First-principles data

Formula, Space group, System, Method, IP [eV]
Pd1 S1 Se1 (010), #29, 5.9 Å thick, r2SCAN, 5.48
Mg6 Se1 Te5 (10-10), #164, 7.1 Å thick, revPBE, 3.90
S3 Sb4 Te3 (010), #12, 4.1 Å thick, PBEsol, 4.64
KAgBr2, P-3m1, "(10-10) surface, 3.7 Å film", PBE+D3, 5.35